PdGeF6 (R-3) by r2SCAN shifted to the HSE06 gap => photon energy at which the direct absorption coefficient reaches 1 μm⁻¹ 4.38 eV, calculated energy difference ΔE (absorption onset minus band gap) 0.05 eV, photon energy at which the direct absorption coefficient reaches 10 μm⁻¹ 5.29 eV, absorption coefficient at 589 nm from direct transitions 0.00 per μm, maximum theoretical PV efficiency for a 0.5-micrometer-thick absorber (direct absorption only) 0.0 %
potassium cyanide (KCN) (R3m, no. 160) by r2SCAN shifted to the HSE06 gap => photon energy at which the direct absorption coefficient reaches 1 μm⁻¹ 7.25 eV, calculated energy difference ΔE (absorption onset minus band gap) 0.55 eV, photon energy at which the direct absorption coefficient reaches 10 μm⁻¹ 7.62 eV, absorption coefficient at 589 nm from direct transitions 0.00 per μm, maximum theoretical PV efficiency for a 0.5-micrometer-thick absorber (direct absorption only) 0.0 %
SiS$_{2}$O$_{8}$ (C2/m, no. 12) by r2SCAN+rVV10 shifted to the HSE06 gap => photon energy at which the direct absorption coefficient reaches 1 μm⁻¹ 8.42 eV, calculated energy difference ΔE (absorption onset minus band gap) 1.03 eV, photon energy at which the direct absorption coefficient reaches 10 μm⁻¹ 8.87 eV, absorption coefficient at 589 nm from direct transitions 0.00 per μm, maximum theoretical PV efficiency for a 0.5-micrometer-thick absorber (direct absorption only) 0.0 %
usovite-type V$_{2}$MnCaBa$_{2}$F$_{14}$ by r2SCAN+U shifted to the HSE06 gap => photon energy at which the direct absorption coefficient reaches 1 μm⁻¹ 3.79 eV, calculated energy difference ΔE (absorption onset minus band gap) 0.19 eV, photon energy at which the direct absorption coefficient reaches 10 μm⁻¹ 4.52 eV, absorption coefficient at 589 nm from direct transitions 0.00 per μm, maximum theoretical PV efficiency for a 0.5-micrometer-thick absorber (direct absorption only) 0.2 %
YAsO$_{3}$ (R-3, no. 148) by r2SCAN+rVV10 shifted to the HSE06 gap => photon energy at which the direct absorption coefficient reaches 1 μm⁻¹ 5.71 eV, calculated energy difference ΔE (absorption onset minus band gap) 0.08 eV, photon energy at which the direct absorption coefficient reaches 10 μm⁻¹ 5.77 eV, absorption coefficient at 589 nm from direct transitions 0.00 per μm, maximum theoretical PV efficiency for a 0.5-micrometer-thick absorber (direct absorption only) 0.0 %
Sr3WO5Cl2 (Cmcm) by r2SCAN shifted to the HSE06 gap => photon energy at which the direct absorption coefficient reaches 1 μm⁻¹ 5.60 eV, calculated energy difference ΔE (absorption onset minus band gap) 0.47 eV, photon energy at which the direct absorption coefficient reaches 10 μm⁻¹ 5.70 eV, absorption coefficient at 589 nm from direct transitions 0.00 per μm, maximum theoretical PV efficiency for a 0.5-micrometer-thick absorber (direct absorption only) 0.0 %
FrAlP2S7 (C2) by r2SCAN+rVV10 shifted to the HSE06 gap => photon energy at which the direct absorption coefficient reaches 1 μm⁻¹ 3.84 eV, calculated energy difference ΔE (absorption onset minus band gap) 0.15 eV, photon energy at which the direct absorption coefficient reaches 10 μm⁻¹ 4.05 eV, absorption coefficient at 589 nm from direct transitions 0.00 per μm, maximum theoretical PV efficiency for a 0.5-micrometer-thick absorber (direct absorption only) 0.3 %
LiBH3 (C2/m) by r2SCAN shifted to the HSE06 gap => photon energy at which the direct absorption coefficient reaches 1 μm⁻¹ 6.76 eV, calculated energy difference ΔE (absorption onset minus band gap) 0.53 eV, photon energy at which the direct absorption coefficient reaches 10 μm⁻¹ 6.96 eV, absorption coefficient at 589 nm from direct transitions 0.00 per μm, maximum theoretical PV efficiency for a 0.5-micrometer-thick absorber (direct absorption only) 0.0 %
Zn(HSeO$_{3}$)$_{2}$·4H$_{2}$O (C2/c, no. 15) by r2SCAN+rVV10 shifted to the HSE06 gap => photon energy at which the direct absorption coefficient reaches 1 μm⁻¹ 6.55 eV, calculated energy difference ΔE (absorption onset minus band gap) 0.13 eV, photon energy at which the direct absorption coefficient reaches 10 μm⁻¹ 6.71 eV, absorption coefficient at 589 nm from direct transitions 0.00 per μm, maximum theoretical PV efficiency for a 0.5-micrometer-thick absorber (direct absorption only) 0.0 %
manganese(III) sulfate (Mn$_{2}$(SO$_{4}$)$_{3}$) (C2/c, no. 15) by r2SCAN+U shifted to the HSE06 gap => photon energy at which the direct absorption coefficient reaches 1 μm⁻¹ 2.98 eV, calculated energy difference ΔE (absorption onset minus band gap) 0.15 eV, photon energy at which the direct absorption coefficient reaches 10 μm⁻¹ 3.19 eV, absorption coefficient at 589 nm from direct transitions 0.00 per μm, maximum theoretical PV efficiency for a 0.5-micrometer-thick absorber (direct absorption only) 4.8 %
Ho(CH$_{3}$ON)$_{2}$(HCO$_{2}$)$_{3}$ (C2, no. 5) by r2SCAN shifted to the HSE06 gap (remark: 4f levels left out) => photon energy at which the direct absorption coefficient reaches 1 μm⁻¹ 6.49 eV, calculated energy difference ΔE (absorption onset minus band gap) 0.07 eV, photon energy at which the direct absorption coefficient reaches 10 μm⁻¹ 6.78 eV, absorption coefficient at 589 nm from direct transitions 0.00 per μm, maximum theoretical PV efficiency for a 0.5-micrometer-thick absorber (direct absorption only) 0.0 %
gallium phosphate (GaPO$_{4}$) (I-4, no. 82) by r2SCAN shifted to the HSE06 gap => photon energy at which the direct absorption coefficient reaches 1 μm⁻¹ 7.56 eV, calculated energy difference ΔE (absorption onset minus band gap) 0.74 eV, photon energy at which the direct absorption coefficient reaches 10 μm⁻¹ 8.16 eV, absorption coefficient at 589 nm from direct transitions 0.00 per μm, maximum theoretical PV efficiency for a 0.5-micrometer-thick absorber (direct absorption only) 0.0 %
CrVO4-type indium phosphate (Cmcm, no. 63) by r2SCAN shifted to the HSE06 gap => photon energy at which the direct absorption coefficient reaches 1 μm⁻¹ 6.07 eV, calculated energy difference ΔE (absorption onset minus band gap) 1.36 eV, photon energy at which the direct absorption coefficient reaches 10 μm⁻¹ 6.53 eV, absorption coefficient at 589 nm from direct transitions 0.00 per μm, maximum theoretical PV efficiency for a 0.5-micrometer-thick absorber (direct absorption only) 0.0 %
C26H28N6O4S2 (P-1) by r2SCAN+rVV10 shifted to the HSE06 gap => photon energy at which the direct absorption coefficient reaches 1 μm⁻¹ 3.82 eV, calculated energy difference ΔE (absorption onset minus band gap) 0.03 eV, photon energy at which the direct absorption coefficient reaches 10 μm⁻¹ 3.94 eV, absorption coefficient at 589 nm from direct transitions 0.00 per μm, maximum theoretical PV efficiency for a 0.5-micrometer-thick absorber (direct absorption only) 0.2 %
HoTlNa$_{2}$I$_{6}$ (R3, no. 146) by r2SCAN+rVV10 shifted to the HSE06 gap (remark: 4f levels left out) => photon energy at which the direct absorption coefficient reaches 1 μm⁻¹ 3.98 eV, calculated energy difference ΔE (absorption onset minus band gap) 0.15 eV, photon energy at which the direct absorption coefficient reaches 10 μm⁻¹ 4.02 eV, absorption coefficient at 589 nm from direct transitions 0.00 per μm, maximum theoretical PV efficiency for a 0.5-micrometer-thick absorber (direct absorption only) 0.0 %
C$_{14}$H$_{17}$N$_{5}$O (P-1, no. 2) by r2SCAN+rVV10 shifted to the HSE06 gap => photon energy at which the direct absorption coefficient reaches 1 μm⁻¹ 3.16 eV, calculated energy difference ΔE (absorption onset minus band gap) 0.03 eV, photon energy at which the direct absorption coefficient reaches 10 μm⁻¹ 3.29 eV, absorption coefficient at 589 nm from direct transitions 0.00 per μm, maximum theoretical PV efficiency for a 0.5-micrometer-thick absorber (direct absorption only) 3.1 %
tricalcium tungstate (Ca$_{3}$WO$_{6}$) (R-3, no. 148) by r2SCAN shifted to the HSE06 gap => photon energy at which the direct absorption coefficient reaches 1 μm⁻¹ 5.03 eV, calculated energy difference ΔE (absorption onset minus band gap) 0.13 eV, photon energy at which the direct absorption coefficient reaches 10 μm⁻¹ 5.26 eV, absorption coefficient at 589 nm from direct transitions 0.00 per μm, maximum theoretical PV efficiency for a 0.5-micrometer-thick absorber (direct absorption only) 0.0 %
InCu$_{2}$KF$_{8}$ (I422, no. 97) by r2SCAN shifted to the HSE06 gap => photon energy at which the direct absorption coefficient reaches 1 μm⁻¹ 5.49 eV, calculated energy difference ΔE (absorption onset minus band gap) 0.03 eV, photon energy at which the direct absorption coefficient reaches 10 μm⁻¹ 5.70 eV, absorption coefficient at 589 nm from direct transitions 0.00 per μm, maximum theoretical PV efficiency for a 0.5-micrometer-thick absorber (direct absorption only) 0.0 %
YInB$_{2}$O$_{6}$ (R-3, no. 148) by r2SCAN shifted to the HSE06 gap => photon energy at which the direct absorption coefficient reaches 1 μm⁻¹ 6.32 eV, calculated energy difference ΔE (absorption onset minus band gap) 0.50 eV, photon energy at which the direct absorption coefficient reaches 10 μm⁻¹ 7.16 eV, absorption coefficient at 589 nm from direct transitions 0.00 per μm, maximum theoretical PV efficiency for a 0.5-micrometer-thick absorber (direct absorption only) 0.0 %
CuMgNiF6 (P42nm) by r2SCAN+U shifted to the HSE06 gap => photon energy at which the direct absorption coefficient reaches 1 μm⁻¹ 5.51 eV, calculated energy difference ΔE (absorption onset minus band gap) 1.33 eV, photon energy at which the direct absorption coefficient reaches 10 μm⁻¹ 6.09 eV, absorption coefficient at 589 nm from direct transitions 0.00 per μm, maximum theoretical PV efficiency for a 0.5-micrometer-thick absorber (direct absorption only) 0.0 %
yttrium arsenate (YAsO$_{4}$) (P2$_{1}$/c, no. 14) by r2SCAN shifted to the HSE06 gap => photon energy at which the direct absorption coefficient reaches 1 μm⁻¹ 6.45 eV, calculated energy difference ΔE (absorption onset minus band gap) 0.32 eV, photon energy at which the direct absorption coefficient reaches 10 μm⁻¹ 6.98 eV, absorption coefficient at 589 nm from direct transitions 0.00 per μm, maximum theoretical PV efficiency for a 0.5-micrometer-thick absorber (direct absorption only) 0.0 %
Ba2Sn(OH)8 (P21/c) by r2SCAN shifted to the HSE06 gap => photon energy at which the direct absorption coefficient reaches 1 μm⁻¹ 5.79 eV, calculated energy difference ΔE (absorption onset minus band gap) 0.15 eV, photon energy at which the direct absorption coefficient reaches 10 μm⁻¹ 6.87 eV, absorption coefficient at 589 nm from direct transitions 0.00 per μm, maximum theoretical PV efficiency for a 0.5-micrometer-thick absorber (direct absorption only) 0.0 %
C$_{4}$H$_{7}$N$_{5}$O$_{2}$ (P2$_{1}$/c, no. 14) by r2SCAN+rVV10 shifted to the HSE06 gap => photon energy at which the direct absorption coefficient reaches 1 μm⁻¹ 5.03 eV, calculated energy difference ΔE (absorption onset minus band gap) 0.01 eV, photon energy at which the direct absorption coefficient reaches 10 μm⁻¹ 5.04 eV, absorption coefficient at 589 nm from direct transitions 0.00 per μm, maximum theoretical PV efficiency for a 0.5-micrometer-thick absorber (direct absorption only) 0.0 %
Y$_{2}$Ba$_{3}$O$_{5}$F$_{2}$ (I4/mmm, no. 139) by r2SCAN shifted to the HSE06 gap => photon energy at which the direct absorption coefficient reaches 1 μm⁻¹ 5.55 eV, calculated energy difference ΔE (absorption onset minus band gap) 0.33 eV, photon energy at which the direct absorption coefficient reaches 10 μm⁻¹ 6.36 eV, absorption coefficient at 589 nm from direct transitions 0.00 per μm, maximum theoretical PV efficiency for a 0.5-micrometer-thick absorber (direct absorption only) 0.0 %
lead formate (C$_{2}$H$_{2}$O$_{4}$Pb) (P2$_{1}$2$_{1}$2$_{1}$, no. 19) by r2SCAN+rVV10 shifted to the HSE06 gap => photon energy at which the direct absorption coefficient reaches 1 μm⁻¹ 5.39 eV, calculated energy difference ΔE (absorption onset minus band gap) 0.18 eV, photon energy at which the direct absorption coefficient reaches 10 μm⁻¹ 5.62 eV, absorption coefficient at 589 nm from direct transitions 0.00 per μm, maximum theoretical PV efficiency for a 0.5-micrometer-thick absorber (direct absorption only) 0.0 %
CuNa$_{3}$Br$_{4}$ (I-42m, no. 121) by r2SCAN+rVV10 shifted to the HSE06 gap => photon energy at which the direct absorption coefficient reaches 1 μm⁻¹ 3.64 eV, calculated energy difference ΔE (absorption onset minus band gap) 0.06 eV, photon energy at which the direct absorption coefficient reaches 10 μm⁻¹ 5.43 eV, absorption coefficient at 589 nm from direct transitions 0.00 per μm, maximum theoretical PV efficiency for a 0.5-micrometer-thick absorber (direct absorption only) 0.7 %
C6H6AgN3O4 (#14) by r2SCAN+rVV10 shifted to the HSE06 gap => photon energy at which the direct absorption coefficient reaches 1 μm⁻¹ 5.01 eV, calculated energy difference ΔE (absorption onset minus band gap) 0.13 eV, photon energy at which the direct absorption coefficient reaches 10 μm⁻¹ 5.92 eV, absorption coefficient at 589 nm from direct transitions 0.00 per μm, maximum theoretical PV efficiency for a 0.5-micrometer-thick absorber (direct absorption only) 0.0 %
V$_{2}$SbP$_{3}$O$_{12}$ (C2/c, no. 15) by r2SCAN+U shifted to the HSE06 gap => photon energy at which the direct absorption coefficient reaches 1 μm⁻¹ 3.26 eV, calculated energy difference ΔE (absorption onset minus band gap) 0.13 eV, photon energy at which the direct absorption coefficient reaches 10 μm⁻¹ 4.20 eV, absorption coefficient at 589 nm from direct transitions 0.00 per μm, maximum theoretical PV efficiency for a 0.5-micrometer-thick absorber (direct absorption only) 1.5 %
ordered K$_{0.5}$Li$_{0.5}$TlCl$_{4}$ (I-4, no. 82) by r2SCAN+rVV10 shifted to the HSE06 gap => photon energy at which the direct absorption coefficient reaches 1 μm⁻¹ 3.37 eV, calculated energy difference ΔE (absorption onset minus band gap) 0.02 eV, photon energy at which the direct absorption coefficient reaches 10 μm⁻¹ 3.80 eV, absorption coefficient at 589 nm from direct transitions 0.00 per μm, maximum theoretical PV efficiency for a 0.5-micrometer-thick absorber (direct absorption only) 1.9 %
TiNdLiO$_{4}$ (P4/nmm, no. 129) by r2SCAN shifted to the HSE06 gap (remark: 4f levels left out) => photon energy at which the direct absorption coefficient reaches 1 μm⁻¹ 4.38 eV, calculated energy difference ΔE (absorption onset minus band gap) 0.31 eV, photon energy at which the direct absorption coefficient reaches 10 μm⁻¹ 5.31 eV, absorption coefficient at 589 nm from direct transitions 0.00 per μm, maximum theoretical PV efficiency for a 0.5-micrometer-thick absorber (direct absorption only) 0.0 %
monoclinic NbO(PO4) (P21/c) by r2SCAN shifted to the HSE06 gap => photon energy at which the direct absorption coefficient reaches 1 μm⁻¹ 4.19 eV, calculated energy difference ΔE (absorption onset minus band gap) 0.08 eV, photon energy at which the direct absorption coefficient reaches 10 μm⁻¹ 4.68 eV, absorption coefficient at 589 nm from direct transitions 0.00 per μm, maximum theoretical PV efficiency for a 0.5-micrometer-thick absorber (direct absorption only) 0.0 %
Ag$_{3}$Y$_{2}$HoS$_{6}$ (C2/m, no. 12) by r2SCAN+rVV10 shifted to the HSE06 gap (remark: 4f levels left out) => photon energy at which the direct absorption coefficient reaches 1 μm⁻¹ 3.40 eV, calculated energy difference ΔE (absorption onset minus band gap) 0.42 eV, photon energy at which the direct absorption coefficient reaches 10 μm⁻¹ 3.57 eV, absorption coefficient at 589 nm from direct transitions 0.00 per μm, maximum theoretical PV efficiency for a 0.5-micrometer-thick absorber (direct absorption only) 1.7 %